DFT (r2SCAN) predicts that Pd$_{3}$CaP (space group P4/nmm) has a nearest-neighbour Pd–P distance of 2.25 Å and a nearest-neighbour Ca–Pd distance of 2.97 Å.
DFT (r2SCAN) gives Ti5Ge4 (space group Pnma) a nearest-neighbour Ti–Ge distance of 2.52 Å and a Ge–Ge nearest-neighbor distance of 2.53 Å.
DFT (r2SCAN) predicts that CuPt$_{12}$Co$_{3}$ (space group P4/mmm) has a nearest-neighbour Co–Pt distance of 2.72 Å, a Pt–Pt nearest-neighbor distance of 2.73 Å and a nearest-neighbour Pt–Cu distance of 2.74 Å.
r2SCAN+rVV10 predicts that PdAsF$_{6}$Br (space group P1) has a nearest-neighbour As–F distance of 1.70 Å, a nearest-neighbour Pd–F distance of 2.08 Å and a nearest-neighbour Pd–Br distance of 2.43 Å.
r2SCAN+rVV10 predicts that K2MnGeTe4 (space group I-42m) has a nearest-neighbour Ge–Te distance of 2.61 Å, a nearest-neighbour Mn–Te distance of 2.77 Å and a K–K nearest-neighbor distance of 3.53 Å.
DFT (r2SCAN) gives Sc5Co4Pd (space group P4/mmm) a nearest-neighbour Sc–Co distance of 2.69 Å and a nearest-neighbour Sc–Pd distance of 2.83 Å.
r2SCAN+rVV10 gives CuRe$_{2}$O$_{8}$·4H$_{2}$O (space group P$\bar{1}$) a nearest-neighbour O–H distance of 0.98 Å, a nearest-neighbour Re–O distance of 1.72 Å and a nearest-neighbour Cu–O distance of 1.95 Å.
r2SCAN+rVV10 predicts that NiCs$_{5}$As$_{2}$ (space group Cmcm) has a nearest-neighbour Ni–As distance of 2.29 Å, a nearest-neighbour Cs–Ni distance of 3.56 Å and a nearest-neighbour Cs–As distance of 3.58 Å.
r2SCAN+rVV10 gives Sn$_{5}$Po$_{6}$ (space group C2/m) a nearest-neighbour Sn–Po distance of 3.12 Å.
r2SCAN+rVV10 predicts that La$_{2}$Sb$_{2}$TeS (space group P4mm) has a Sb–Sb nearest-neighbor distance of 3.03 Å, a nearest-neighbour La–S distance of 3.11 Å and a nearest-neighbour La–Te distance of 3.14 Å.
DFT (r2SCAN) gives protoamphibole Mg$_{7}$Si$_{8}$O$_{22}$F$_{2}$ a nearest-neighbour Si–O distance of 1.59 Å, a nearest-neighbour Mg–O distance of 1.99 Å and a nearest-neighbour Mg–F distance of 2.03 Å.
r2SCAN+rVV10 predicts that tantalum oxytribromide (TaOBr$_{3}$) (space group C2/m) has a nearest-neighbour Ta–O distance of 1.92 Å and a nearest-neighbour Ta–Br distance of 2.43 Å.